Simulation summary

* amorphous Si2N2O network, reaction Si-N + HCl → Si-Cl + H-N of one molecule with one Si-N bond, cleavage of one 1.73 Å bond selected for a low-lying TS, attacked Si coordinated to 1 O and 3 N, departing N to 3 Si at 93° and 156° relative to the cleaved bond: PBE0-D3(BJ) on r2SCAN+rVV10 geometries (remark: barely checked against measurements; a learned potential made the glass; probably about 0.2 eV too low, to judge by coupled cluster on molecules; the attacked bond doesn't fully break; a higher saddle may lie on the way) relative TS energy ΔETS (w.r.t. the gas-phase reactant and guest-free glass) 0.81 eV, activation energy relative to the molecule's lowest-energy state next to the bond 0.62 eV
* amorphous GeSe, reaction Ge-Se + HF → Ge-F + H-Se of one molecule with one Ge-Se bond, at one 2.37 Å bond picked for a low transition state, with the attacked Ge bonded to 2 Se and 2 Ge, and the leaving Se to 2 Ge at an angle of 113° to the bond: r2SCAN+rVV10 (remark: barely checked against measurements; a learned potential made the glass; other bonds change too; probably about 0.2 eV too low, to judge by coupled cluster on molecules; the highest of 2 saddles; the attacked bond doesn't fully break) relative TS energy ΔETS (w.r.t. the gas-phase reactant and guest-free glass) 0.19 eV, activation energy relative to the molecule's lowest-energy state next to the bond 0.57 eV